Computed values

Compound & Symmetry & Case & Functional & Result \\
\hline
rhombohedral NiF$_{3}$ & R-3c & - & DFT-r2SCAN & total magnetic moment per atom 0.25 μ_B/atom \\
HfTiMoO$_{7}$ & Cmcm & gap: G0W0 & the Bethe-Salpeter equation (on r2SCAN's bands) & Bethe-Salpeter binding energy E$_{b}$ of the first singlet exciton 0.154 eV; energy spacing from the lowest singlet exciton (S$_{1}$) to the first nondark one 154 meV; singlet–triplet energy gap ΔE$_{ST}$ 0.100 meV \\